First-principles data

MgBeGeSiAs4 [I-4, no. 82]; HSE06; mean atomic volume 22 Å3/atom
CaLaAg2As2 [P-3m1]; r2SCAN+SOC; mean atomic volume 23 Å3/atom
CsCaP (cesium calcium phosphide) [P4/nmm, no. 129], (001)-plane biaxial strain: -0.5%; PBEsol; mean atomic volume 33 Å3/atom
Sr5MgO6 (strontium magnesium oxide) [C2/m, no. 12], (100)-plane biaxial strain: +3%; rigid-ion Morse (force field); mean atomic volume 16 Å3/atom